{"formula": "LiYAuTl", "sg": "F-43m, cubic", "xc": "HSEsol", "remark": "doubtful: the gap is so narrow that the bands may be crossed or inverted", "calculated bandgap energy [eV]": 0.13}
{"formula": "K2Li2ZrSe4", "sg": "C2/m, monoclinic", "xc": "r2SCANh", "calculated Eg (direct) [eV]": 1.775}